Simulation summary

Calculations on orthorhombic Pca2_1 HfO2 with Y and Si on 6.25% and 3.12% of the cation sites and compensating V_O on 1.56% of the O sites (zero stress, one Hf29Y2SiO63 SQS supercell, coherent switching, oxygen moving across the cation planes, Pbcm pathway) with r2SCAN (remark: the same calculation in r2SCAN+rVV10 missed its lab check; real films switch at far lower fields) yield an intrinsic Ec from the steepest slope of the path (forward) of 21.7 MV/cm and an intrinsic coercive field from max. dE/dP along the path, backward switching of 24.4 MV/cm.